Calculated properties

Sr2Ca2SbBiO (I4mm, no. 107) by DFT (LDA) (remark: doubtful: it includes the strain energy of another functional's geometry) → heat of formation -1.8 eV atom⁻¹
Ta2NbCo2Cu (I4/mmm, no. 139) by DFT (r2SCAN) → heat of formation 0.1 eV atom⁻¹
Hf2ZrNbN3 (R3m) by DFT (PBEsol) → heat of formation -1.4 eV atom⁻¹
Rb2MnHgCl6 (Fm-3m, no. 225) by DFT (r2SCAN) (remark: not the ground state) → heat of formation -1.7 eV atom⁻¹
Mo3ReS6Te2 (Pmm2, no. 25) by SG4 (remark: doubtful: it includes the strain energy of another functional's geometry) → heat of formation -0.6 eV atom⁻¹
Cd2Hg4Zn6Te9Se3 (Fmm2, no. 42) by DFT (r2SCAN) → heat of formation -0.5 eV atom⁻¹
Ta16Cu2Au2AlGa3 (I422, no. 97) by DFT (r2SCAN) → heat of formation -0.1 eV atom⁻¹
BaCF (C2/m, no. 12) by hybrid DFT (HSE06) → heat of formation -2.0 eV atom⁻¹
GaAl2PSb2 (Imm2) by DFT (r2SCAN) → heat of formation -0.3 eV atom⁻¹
Ga2Al3P5 (Cm, no. 8) by SCAN (remark: doubtful: it includes the strain energy of another functional's geometry) → heat of formation -0.6 eV atom⁻¹
TiCoNiGa (F-43m, no. 216) by hybrid DFT (HSE06) (remark: doubtful: it includes the strain energy of another functional's geometry) → heat of formation -0.7 eV atom⁻¹
HfTiNi2 (R-3m, no. 166) by hybrid DFT (HSE06) (remark: doubtful: it includes the strain energy of another functional's geometry) → heat of formation -0.4 eV atom⁻¹
Ta3NbS8 (R-3m, no. 166) by r2SCAN+D3(BJ) → heat of formation -1.3 eV atom⁻¹
Cu8GaSiGe (Imm2, no. 44) by hybrid DFT (HSE06) → heat of formation 0.0 eV atom⁻¹
CsGeBiBr6 (P312, no. 149) by DFT (r2SCAN) → heat of formation -1.2 eV atom⁻¹
Ti4Zn2Al3Ga3 (Cm, no. 8) by DFT (r2SCAN) → heat of formation -0.5 eV atom⁻¹
SrOsO3 (C2/m, no. 12) by DFT (PBEsol) → heat of formation -1.9 eV atom⁻¹
AuCuSn3 (P-1, no. 2) by hybrid DFT (HSE06) (remark: doubtful: it includes the strain energy of another functional's geometry) → heat of formation 0.0 eV atom⁻¹
TiSn2TaSe3S5 (Pm, no. 6) by SOGGA (remark: doubtful: it includes the strain energy of another functional's geometry) → heat of formation -0.7 eV atom⁻¹
La2Al2Pb3Ge (P3m1, no. 156) by DFT (PBEsol) → heat of formation -0.2 eV atom⁻¹
Zr2NbSe6 (C2/m, no. 12), 2D sheet, 1 layer by HSE06+D3(BJ) (remark: doubtful: it includes the strain energy of another functional's geometry) → heat of formation -1.1 eV atom⁻¹
Nb5TaGe4 (P4/m, no. 83) by DFT (PBEsol) → heat of formation -0.5 eV atom⁻¹
Ti2TaNi2Al5 (P4/mbm) by PET-OMat-S (machine-learned potential) → heat of formation -0.4 eV atom⁻¹
TaNiAl2 (P4/mmm, no. 123) by DFT (LDA) (remark: doubtful: it includes the strain energy of another functional's geometry) → heat of formation -0.5 eV atom⁻¹